First-principles data

| Crystal | Case | Method | Remark | Result |
|---|---|---|---|---|
| bare GaP(110) | etch step *GaBr2 + Br2(g) → *GaBr2-Br + Br (on 1 P), where Br is shared with Ga (Br2 splitting its Br-Br bond; once the site has reacted with 2 Br2), 1.25 nm² cell | r2SCAN+rVV10 | the molecule first splits at other atoms; the saddle covers only a later part of the step | zero-point correction to the activation barrier (from the start of the path) -0.01 eV; zero-point correction to the transition-state energy (relative to the separated reactants) 0.01 eV |
| otherwise clean InP(111)A 2×2 surface | reaction C(CH3)3* → H* + CH2C(CH3)2(g) (β-hydride elimination; the group's β H atom goes to the In atom that bore the alkyl) at two bonded surface atoms (In-C(CH3)3 and bare P), 1.80 nm² cell | r2SCAN+rVV10 | the saddle covers only part of the step | zero-point correction to the activation barrier (from the start of the path) -0.19 eV |
| bare (110) surface of GaSb | etch step *GaBr + HBr(g) → *GaBr-Br + H (on 1 Sb), where Br is shared with Ga (HBr splitting its H-Br bond; once the site has reacted with 1 HBr), 1.58 nm² cell | r2SCAN+rVV10 | the molecule first splits at other atoms; the saddle covers only a later part of the step | zero-point correction to the activation barrier (from the start of the path) -0.01 eV; zero-point correction to the transition-state energy (relative to the separated reactants) 0.03 eV |
| clean Ge(111)-(2×2) with adatoms | reaction Ga(CH3)3(g) → Ga(CH3)2* + CH3* (dissociative adsorption; Ga(CH3)2 goes to the Ge rest atom and CH3 to the Ge adatom) at an adatom and the nearest rest atom (bare Ge and bare Ge), 1.66 nm² cell | r2SCAN+rVV10 | - | zero-point correction to the activation barrier (from the adsorbed state) -0.02 eV; zero-point correction to the transition-state energy (relative to the separated reactants) -0.01 eV; zero-point correction to the adsorption energy before reaction 0.01 eV; zero-point correction to the reaction energy (from the separated reactants to the product) 0.04 eV |
| β-Si3N4(0001) with surface group densities of 6.0 nm⁻² for NH2 and 6.0 nm⁻² for NH | etch step (*N)2Si(OH)2 + H2O(g) + H2O(g) → (*N)Si(OH)3 + *NH + H2O(g) (H2O breaking the Si-N back bond, with a second H2O as the proton's relay; once the site has reacted with 1 H2O; the site also has a dative bond to *NH2), 1.50 nm² cell | r2SCAN+rVV10 | other bonds change too | zero-point correction to the activation barrier (from an intermediate) 0.03 eV; zero-point correction to the transition-state energy (relative to the separated reactants) 0.19 eV |
| (110) surface of tantalum carrying 7.3 F per nm² on the terrace | etch step *TaF2 + *F → TaF3(g) (the Ta is an adatom, and takes F from the terrace), 1.23 nm² cell | r2SCAN+rVV10 | - | zero-point correction to the activation barrier -0.03 eV |
| silicon (100)-(2×1) surface, dimer dangling bonds each saturated by one H | reaction Si-H* + FeCp2 → Si-Fe(C5H5)* + CpH (ligand exchange on a hydrogen-ended surface), 1.18 nm² cell | r2SCAN+rVV10 | - | zero-point correction to the activation barrier (from the adsorbed state) -0.06 eV; zero-point correction to the transition-state energy (relative to the separated reactants) -0.05 eV; zero-point correction to the adsorption energy before reaction 0.01 eV |
| CoCl2 (10-14) with one CoCl2 unit added | ligand transfer Cl* + Hacac → acac* + HCl, which hands acac to the added Co atom (originally bonded to 4 Cl), 1.49 nm² cell | r2SCAN+rVV10 | - | zero-point correction to the activation barrier (from the adsorbed state) -0.16 eV; zero-point correction to the transition-state energy (relative to the separated reactants) -0.09 eV; zero-point correction to the adsorption energy before reaction 0.08 eV; zero-point correction to the reaction energy (from the separated reactants to the separated products) -0.08 eV |
| bare MgO(100) surface | ligand transfer O* + SOF2 → O-SOF* + F*, which hands F to a top Mg atom (originally bonded to 5 O), 1.41 nm² cell | r2SCAN+rVV10 | other bonds change too; the saddle may be that of another motion | zero-point correction to the activation barrier (from the adsorbed state) 0.01 eV; zero-point correction to the transition-state energy (relative to the separated reactants) 0.04 eV |
| α-Al2O3(0001) hydroxylated to 15.3 bridging OH/nm² | reaction O-H* + (O)2Ta(NtBu)(NEt2)* → (O)3Ta(NtBu)* + HNEt2 (later ligand exchange; following O-H* + Ta(NtBu)(NEt2)3 → O-Ta(NtBu)(NEt2)2* + HNEt2 and then O-H* + O-Ta(NtBu)(NEt2)2* → (O)2Ta(NtBu)(NEt2)* + HNEt2; the grafted Ta is bonded to two O and one OH of the surface), 1.37 nm² cell | r2SCAN+rVV10 | - | zero-point correction to the activation barrier -0.10 eV; zero-point correction to the reaction energy (to the separated products) 0.01 eV |
| clean (111) surface of Al | reaction SiH2Cl2 → SiH2Cl* + Cl* (dissociative adsorption), 1.10 nm² cell | r2SCAN+rVV10 | - | zero-point correction to the activation barrier (from the adsorbed state) -0.03 eV; zero-point correction to the transition-state energy (relative to the separated reactants) -0.06 eV; zero-point correction to the adsorption energy before reaction -0.03 eV; zero-point correction to the reaction energy (from the separated reactants to the product) -0.05 eV |
| Si0.5Ge0.5(100)-(2×1), with one F on each dimer atom | etch step (*Ge)(*GeF)(*Si)SiF + F(g) → (*Ge)(*GeF)SiF2 + *Si• (F• breaking the Si-Si back bond), at a site where one Si atom starts bonded to F at 1.59, Si at 2.36, Ge at 2.39, Ge at 2.47 Å, 1.22 nm² cell | r2SCAN+rVV10 | its electronic state is in doubt; one random arrangement of the alloy; the etchant has already bound at the start; the saddle may be that of another motion | zero-point correction to the activation barrier (from the start of the path) -0.02 eV; zero-point correction to the transition-state energy (relative to the separated reactants) 0.03 eV |
| hydroxylated monoclinic HfO2(001), with 7.6 bridging OH per nm² | reaction O-H* + SiH2(NEt2)2 → O-SiH2(NEt2)* + HNEt2 (first ligand exchange), 1.06 nm² cell | r2SCAN+rVV10 | crowded by its periodic images | zero-point correction to the activation barrier (from the start of the path) 0.00 eV; zero-point correction to the transition-state energy (relative to the separated reactants) 0.03 eV |
| fluorinated wurtzite ZnO (10-10) surface with an F coverage of 11.9 nm⁻² | ligand transfer F* + Si(CH3)3(OCH3) → OCH3* + SiF(CH3)3, which hands OCH3 to a top Zn atom (originally bonded to 4 F and 1 O), 1.34 nm² cell | r2SCAN+rVV10 | the surface is metastable, as it has a lower form | zero-point correction to the activation barrier (from the adsorbed state) -0.01 eV; zero-point correction to the transition-state energy (relative to the separated reactants) -0.02 eV; zero-point correction to the adsorption energy before reaction 0 eV; zero-point correction to the reaction energy (from the separated reactants to the separated products) 0.00 eV |
| hydroxylated α-cristobalite SiO2(101) with 4.9 single silanols per nm² | reaction O-Mg(EtCp)* + O3 → O-Mg(EtCpO3)* (oxidant's insertion; following O-H* + Mg(EtCp)2 → O-Mg(EtCp)* + EtCpH; the grafted Mg is bonded to one O and one OH of the surface), 1.63 nm² cell | r2SCAN+rVV10 | - | zero-point correction to the activation barrier (from the adsorbed state) 0.01 eV; zero-point correction to the transition-state energy (relative to the separated reactants) 0.05 eV; zero-point correction to the adsorption energy before reaction 0.03 eV; zero-point correction to the reaction energy (from the separated reactants to the product) 0.12 eV |
| clean InAs(001)-β2(2×4) | reaction H2O(g) → OH* + H* (dissociative adsorption) at the two atoms of one dimer (bare As and bare As), the dimer is a top one, 2.96 nm² cell | r2SCAN+rVV10 | the adsorbed state is at another site | zero-point correction to the activation barrier (from the adsorbed state) -0.17 eV; zero-point correction to the adsorption energy before reaction 0.08 eV |